First-principles data

compound & symmetry & expt. & method & result \\
\hline
KBa2PaS5 & Immm & - & r2SCAN+rVV10 & atomic volume 32.2 Å^3/atom \\
monoclinic Rb$_{3}$LaF$_{7}$ (rubidium lanthanum fluoride) & Cm & - & r²SCAN & fluorine 2p occupation number per atom 5.6; occupied F 2p band center relative to the Fermi level -1.25 eV \\
monoclinic CrSnS$_{2}$ (chromium tin sulfide) & P2$_{1}$/m & - & r2SCAN+rVV10 & DOS at E$_{F}$ with SOC 0.22 per eV per atom \\
monoclinic La$_{2}$NiRu intermetallic & P2$_{1}$/m & - & r²SCAN & plasma frequency 2.35 eV; rms electron group velocity at E$_{F}$ 3.63 ×10⁵ m/s; ρλ 34.6 ×10⁻¹⁶ Ω m²; smallest intraband plasma frequency 1.70 eV; largest principal plasma frequency 3.05 eV; figure of merit ρλ along the optimal transport axis 22.0 ×10⁻¹⁶ Ω m² \\
tetragonal Ag$_{6}$(BO$_{4}$)(SO$_{4}$) & I4$_{1}$/amd & - & r²SCAN & CIE 1976 lightness 48; CIE 1976 a* coordinate -1; CIELAB b* -7; CIELAB chroma C* 7 \\
Sr5Cd2Sb5F & Cmcm & - & HSE & calculated band gap E$_{g}$ 0.00 eV \\
orthorhombic Li$_{2}$RhO$_{3}$ (lithium rhodium oxide) & Fddd & - & HSE & calculated smallest direct gap 1.25 eV \\
tetragonal Nb$_{5}$VMo$_{4}$ intermetallic & P4/mmm & - & r²SCAN & avg. Bader vol. (Nb) 15.7 Å3; avg. Bader vol. (V) 13.9 Å3; avg. Bader vol. (Mo) 18.3 Å3 \\
orthorhombic Zr$_{6}$Co$_{5}$Ir intermetallic & Cmmm & - & r²SCAN & shortest Zr–Co distance 2.76 Å; shortest Zr–Ir distance 2.81 Å \\
monoclinic Hf$_{6}$As$_{2}$S & C2/m & - & r²SCAN & ε$_{2}$^inter(0.5 eV) 47; ε$_{2}$^inter(0.75 eV) 41; ε$_{2}$^inter(1 eV) 32; ε$_{2}$^inter(1.25 eV) 28; ε$_{2}$^inter(1.5 eV) 24; ε$_{2}$^inter(2 eV) 20 \\
tetragonal YCo$_{2}$Ga$_{2}$ intermetallic & P4/nmm & - & r²SCAN & average net Bader charge per Y atom 1.75 e; average net Bader charge per Co atom -0.63 e; average net Bader charge per Ga atom -0.25 e \\
tetragonal BaMnBiF (barium manganese bismuth fluoride) & P4/nmm & - & r2SCAN+rVV10 & rate of change of the band gap with pressure -9.1 meV/GPa; calculated V(dE_g/dV) 0.40 eV; calculated logarithmic volume derivative of the minimum direct bandgap 0.50 eV; logarithmic volume derivative of the magnetic moment 0.18; bulk modulus of elasticity 44.2 GPa \\
PdPt7Si2 & I4/mmm & - & r²SCAN & 4d-projected local density of states at the Fermi level per eV per palladium atom 0.65; 5d-projected local density of states at the Fermi level per eV per platinum atom 0.45; 3p-projected local density of states at the Fermi level per eV per silicon atom 0.18 \\
Mg3Cu4 & I4/mmm & - & r²SCAN & reflection dip wavelength λ$_{dip}$ 660 nm; dip reflectivity R$_{dip}$ 65 % \\
tetragonal BaCuIn$_{2}$Sn intermetallic & I4mm & - & r²SCAN & EFG V$_{zz}$ (Sn) -3.23 ×10²¹ V/m²; quadrupole asymmetry parameter for tin 0.00 \\
gamma-Y$_{2}$Si$_{2}$O$_{7}$ & - & bulk modulus 112 GPa (γ, ceramic) & r²SCAN & bulk modulus B 143 GPa \\